CHCHCCO* → CHCHC* + CO* on Ru(10-15) by optB88-vdW//rev-vdW-DF2 (remark: the same calculation in rev-vdW-DF2 missed its lab check) -> Ea from the adsorbed reactant 0.58 eV
CHCHCCHCH* → CHCHC* + C2H2* on Mo(110) by optB88-vdW//rev-vdW-DF2 (remark: the same calculation in rev-vdW-DF2 missed its lab check) -> Ea from the adsorbed reactant 0.65 eV